Calculated properties

Calculations on the gas-phase conversion of Sn(NH2)2Cl2 to Sn(NH2)3Cl via protonolysis by NH3 with release of HCl with ωB97X-D3(BJ) yield a distance between the newly bonded Sn and N atoms in the first product of 2.00 Å, a MBO of the newly formed Sn–N bond in product 1 of 1.05, a Hirshfeld charge q(Sn) in the first product of 0.67 e, a H-Cl distance (new bond, second product) of 1.28 Å and a Mayer bond index for the H-Cl bond formed in the second product of 0.99.